Calculated properties

compound & case & functional & remark & stable charge with the Fermi level at the VBM of monoclinic HfO2 [e] & stable charge with the Fermi level at the CBM of monoclinic HfO2 [e] \\
\hline
Si on Hf's site near the interface of monoclinic HfO2(001) on amorphous SiO2 & 3.9 Å into the monoclinic HfO₂ layer from interface 1, 7-fold coordinated by O & TASK & one site in one model; shallow levels aren't counted; includes a wider rearrangement of the stack & 2 & -2 \\